* MgAgP in F-43m: LDA formation enthalpy -0.21 eV per atom
* Ag1 Ca1 F1 Te1 in P4/nmm, tetragonal: LDA formation enthalpy -1.98 eV per atom
* Ta2 W3 in R-3m, rhombohedral: PBEsol formation enthalpy -0.12 eV per atom
* SiRuGe in P4/nmm: r²SCAN formation enthalpy -0.27 eV per atom
* C3 Hf4 N1 in Pm-3m, cubic: PBEsol formation enthalpy -1.32 eV per atom
* B2 cobalt aluminide: PET-OMat-S (machine-learned potential) formation enthalpy -0.61 eV per atom [lab value: formation enthalpy -108 kJ/mol]
* A15 Ta3Au in Pm-3n, cubic: PET-OMAD-S (machine-learned potential) formation enthalpy -0.08 eV per atom
* Ga3 Pt2 in P-3m1, trigonal: LDA (remark: doubtful: it includes the strain energy of another functional's geometry) formation enthalpy -0.57 eV per atom
* Be2 Mg1 P2 in P-3m1, trigonal: LAK formation enthalpy -0.51 eV per atom
* Br1 K1 S3 in R3m, rhombohedral: PBE formation enthalpy -0.33 eV per atom
* Hf1 Pt1 Si1 in F-43m, cubic: PBEsol formation enthalpy -1.05 eV per atom
* ordered Si0.5Ge0.5O2 in I41md, tetragonal: PBEsol formation enthalpy -2.28 eV per atom
* B1 In1 N2 in P-4m2, tetragonal: PBE formation enthalpy 0.08 eV per atom
* Al3 N2 P1 in I-4m2, tetragonal: PET-OMAD-S (machine-learned potential) formation enthalpy -0.96 eV per atom
* Ba2 Hg3 Sr1 in P-3m1, trigonal: PBEsol formation enthalpy -0.58 eV per atom
* half-Heusler TiNiSi: LDA formation enthalpy -0.84 eV per atom